DFT results

When Co2ReWP2 (Pmn2_1) is calculated with DFT-PBEsol, the density of states within about 0.4 eV of the Fermi level is 0.695 states/eV per atom.
We ran DFT-PBE on the GaInNAs(11-20) surface (P3m1) (3.7 Å thick layer) and found that its ionization potential is 5.13 eV.
When Ga2Te5 (I4/m) is calculated with DFT-PBEsol, the volume is 30.1 Å³/atom.
We ran DFT-PBEsol on the Na3HF2(001) surface (C2/m) (6.3 Å thick layer) and found that its ionization potential is 4.77 eV.
When Pt3Ni2Y (Cmmm) is calculated with DFT (r2SCAN) (remark: doubtful: it includes the strain energy of another functional's geometry), the energy of mixing from YNi5 and YPt5 in the P6/mmm structure is -97.80 meV/atom.
We ran SCAN on the (11-20) surface of C2Si (P3m1) (7.4 Å film) (remark: doubtful: it includes the strain energy of another functional's geometry) and found that its surface energy is 2.46 J/m2.
We ran HSE06@PBE on a 2D slab of MoSSe (P-3m1) (thickness of 3 layers) and found that its theoretical smallest direct gap is 2.236 eV.
When MoW3S5Se3 (P3m1) is calculated with HSE06@PBE, the theoretical widest gap near the Fermi level is 1.025 eV and the theoretical gap between filled and empty levels is 1.025 eV.
As measured, Sb2Se3 (Pnma) has an electron affinity of 4.15 eV. We ran DFT (LDA) on a sheet of Sb2Se3 (Pnma) (2 layers) and found that its electron affinity is 4.63 eV.
We ran r²SCAN+rVV10 on the NbSiC2(10-10) surface (P6_3mc) (11.0 Å thick layer) and found that its density of states within about 0.2 eV of the Fermi level is 0.239 states/eV per atom.
We ran DFT (LDA) on Nb(V) in MoVC (Cm) (25% Nb doping, +1% biaxial strain in the (11-20) plane) and found that its density of states within about 0.4 eV of the Fermi level is 0.498 states/eV per atom.
Measurements on PbTe (Fm-3m) find an ionisation energy of 5 eV (photoemission threshold). When the (110) surface of rock-salt PbTe (Fm-3m) (9.3 Å film) is calculated with DFT (r2SCAN), the ionization potential is 4.98 eV.
When H4NiPdS2O10 (P-1) is calculated with DFT-PBE, the mean distance from Pd to its 6 nearest neighbours is 2.357 Å.
When neutral V(Si) in orthorhombic PtSi (Pnma) (32-atom simulation cell, Si-rich chemical potentials) is calculated with DFT-PBE, the formation energy is 0.70 eV.
We ran DFT (r2SCAN) on SnGe5C6 (Cm) and found that its volume is 12.6 Å³/atom.
We ran DFT-PBE on Zr2N (P4_2/mnm) and found that its density of states within about 0.4 eV of the Fermi level is 0.510 states/eV per atom.
We ran DFT-PBE on the (001) surface of KMnS2 (C2/c) (4.9 Å film) and found that its ionization potential is 4.40 eV.
When Ta2HfV2C5 (Immm) is calculated with DFT-PBEsol, the volume is 10.4 Å³/atom.
Experiment gives Ga0.75Al0.25As (alloy, F-43m) a band gap of 1.81 eV (film, 300 K, direct, reflectivity). When AlGa3As4 (Pm) is calculated with DFT-PBE, the theoretical band gap is 0.81 eV.
When Ta2VC3 (I4/mmm) is calculated with RPBE (remark: doubtful: it includes the strain energy of another functional's geometry), the formation energy is -0.57 eV/atom.
We ran DFT (LDA) on Cu3In2ScO6 (C2/m) (remark: doubtful) and found that its hole mass (harmonic mean over directions) is 3.456 m_e.
We ran DFT-PBE on P substituting for Ta (site 2 of 2) in TaC (P63mc) (1 in 16) and found that its substitution energy is 1.02 eV.
We ran PET-MAD-S 1.6 (machine-learned potential) on Sn3Ge (P-4m2) and found that its energy of mixing from Ge and Sn in the Fd-3m structure is 33.76 meV/atom.
We ran MACE-MPA-0 (machine-learned potential) on Mo(W) in χ-Co3W (sublattice concentration 1/6) and found that its substitution energy is 0.16 eV.
We ran DFT-PBE on a (10-10) film of ZnO (about 14 Å thick, with Ni for the outermost Zn) and found that its ionization potential is 5.44 eV.
We ran DFT (LDA) on the (100) surface of Ca2Au2Pb (P4/mbm) (3.9 Å film) and found that its mean distance to the nearest neighbour is 2.890 Å, its distance between the film's outermost nuclei is 2.237 Å and its shortest distance between two atoms is 2.862 Å.
When the (010) surface of MgV2O6 (C2/m) (5.2 Å film) is calculated with DFT-PBE, the surface energy is 0.30 J/m2.
We ran DFT (r2SCAN) on the NiMnAs(110) surface (F-43m) (10.0 Å thick layer) and found that its theoretical band gap is 0.00 eV.
When the (0001) surface of W4Mo (R-3m) (18.2 Å film) is calculated with AM05, the density of states within about 0.2 eV of the Fermi level is 0.472 states/eV per atom.
When half-Heusler NiTiSi is calculated with GW (G0W0@PBE), the theoretical band gap is 1.06 eV.
When GaAlIn2S2Se2 (Pm) is calculated with MACE-MPA-0+D3(BJ) (machine-learned potential), the volume is 25.8 Å³/atom.
When zinc-blende SiGe (F-43m) is calculated with DFT (LDA), the volume is 20.9 Å³/atom.